According to GGA-PBEsol, As3Ga2In2P in R3m (remark: without LO-TO splitting) has a highest Γ-point phonon frequency of 319 1/cm.

At the GGA-PBEsol level, CuO4Sr2Zn in P4/mmm (under biaxial strain of +2% in the (001) plane, other dimensions fixed) shows a lowest zone-center optical phonon frequency (negative if imaginary) of -29.93 1/cm.

At the r2SCAN meta-GGA level, AgKO2 in Pmmm (remark: without LO-TO splitting) shows a highest Γ-point phonon frequency of 578 1/cm.

According to HSE06 hybrid DFT, LiMgRbS2 in I-4m2 has a theoretical smallest direct gap of 4.460 eV.

According to DFT-LDA, InGaAlN3 in Cm has an average electron effective mass of 0.18 mₑ.

According to r2SCAN meta-GGA, Al3Co2Ni in P4/mmm (remark: without LO-TO splitting) has a highest Γ-point phonon frequency of 403 1/cm.

According to optB88-vdW, Sr4Pd4Sb3As in Imm2 (remark: doubtful) has a D(E) averaged from about 0.4 eV below to about 0.4 eV above E_F of 0.720 states/eV per atom.

According to r2SCAN meta-GGA, PtTa2 in I4/mcm has a volume per atom of 17.6 A^3/atom.

According to r2SCAN meta-GGA, WNbC2 in P31m has a volume per atom of 11.6 A^3/atom.

According to r2SCAN meta-GGA, AlPtZn2 in Pmmn has a ΔH_f of -0.51 eV/atom.

At the BEEF-vdW level, Pb2P2Te5 in P-3m1 shows a ΔH_f of 0.01 eV/atom.

According to HSE06 hybrid DFT, HfNi2P2 in I4/mmm has a K_0 of 204 GPa.

At the GGA-PBEsol level, IrNb6Pd in I4/mmm shows a lowest zone-center optical phonon frequency (negative if imaginary) of 29.61 1/cm.

According to rev-vdW-DF2, GeS2 in P42/nmc (strained +2.4% in shear between [100] and [001]) has a theoretical band-gap energy of 0.87 eV. As measured, unstrained GeS2 (amorphous) has an optical gap of 3.07 eV.

At the r2SCAN meta-GGA level, BaGa2Si2 in P-3m1 shows a volume per atom of 23.9 A^3/atom.

At the r2SCANh level, AlAs3In5P3 in P3m1 shows a theoretical band-gap energy of 1.27 eV.

According to GGA-PBEsol, GaPtZr in P63/mmc has a D(E) averaged from about 0.2 eV below to about 0.2 eV above E_F of 0.510 states/eV per atom, a G_H of 66.75 GPa, a polycrystalline Young's modulus (Hill) of 176.5 GPa, a C11 of 318.3 GPa, a C12 of 136.0 GPa and a C13 of 113.4 GPa.

At the MS2 level, CdPd2Zr in Fm-3m shows a ΔH_f of -0.61 eV/atom.

At the r2SCAN-L level, LaAuZn2Ga in Imm2 (remark: doubtful: it includes the strain energy of another functional's geometry) shows a ΔH_f of -0.53 eV/atom.

According to GGA-PBEsol, K2O5SSe in P1 (remark: without LO-TO splitting) has a highest Γ-point phonon frequency of 1087 1/cm.

According to r2SCAN meta-GGA, Al2MoZn in I4/mmm has a ρ_calc of 6.107 g cm⁻³, an average nearest-neighbor distance of 2.660 Å, a lattice parameter along the a axis of 3.762 Å, a cell parameter along the c axis of 8.271 Å and an average nearest-neighbor distance at the 12-coordinate Mo site of 2.750 Å.

According to GGA-PBEsol, N6NbZr5 in P4/mmm has a D(E) averaged from about 0.4 eV below to about 0.4 eV above E_F of 0.349 states/eV per atom, a G_H of 157.4 GPa, a polycrystalline Young's modulus (Hill) of 397.0 GPa, a C11 of 485.7 GPa, a C12 of 238.1 GPa and a C13 of 114.6 GPa.

At the HSE06 hybrid DFT level, NiAu2Si in I-4m2 (remark: doubtful: it includes the strain energy of another functional's geometry) shows a ΔH_f of 0.13 eV/atom.

At the HSE06+BSE level, Cs3HO4S in P-43m shows an exciton binding energy (lowest direct state) of 0.911 eV, an E_X (lowest bright state) of 3.319 eV and a refractive index at λ = 589 nm from the Bethe–Salpeter equation of 1.692.

At the SevenNet-l3i5 (machine-learned potential) level, Pt3V2Zn in P4/mmm (uniaxial [001] strain of +1.5%) shows an E(ε) − E(0) of 1.341 meV/atom and an applied uniaxial stress (σ > 0 for tension) of 1.935 GPa.

According to r2SCAN meta-GGA, AcLa2Na3Te6 in C2/m has a low-frequency dielectric constant of 14.2.

According to r2SCAN meta-GGA, Ga2Ni2Sn in P-3m1 ((0001) biaxial strain, ε = -3%) has a lowest zone-center optical phonon frequency (negative if imaginary) of 122.7 1/cm.

At the PBEsol+DMFT level, NiCu2 in P-62m shows a highest long-lived on-site d-electron moment in the paramagnetic (PM) phase of 0.207 μ_B, a max. d-shell μ_inst of 0.974 μ_B and an effective mass enhancement of 1.614.

According to HSE06 hybrid DFT, Cd3Se4Zn in R3m has a theoretical smallest direct gap of 1.565 eV.

At the GGA-PBEsol level, NaAgLiSb in P63mc (-1% biaxial strain in the (0001) plane) shows a lowest zone-center optical phonon frequency (negative if imaginary) of 50.34 1/cm.

According to r2SCAN meta-GGA, L12 CrPd3 in Pm-3m (strained +4.5% in shear between [110] and [001]) (remark: not the ground state) has a net spin moment of 0.80 μB per atom.

According to HSE06 hybrid DFT, CTi3 in Immm has a D(E) averaged from about 0.2 eV below to about 0.2 eV above E_F of 0.595 states/eV per atom and an avg. Fermi velocity v_F of 3.579 10⁵ m/s.